PBEsol+DMFT gives SrMnSO6 in P312, No. 149 a calculated band gap of 2.73 eV.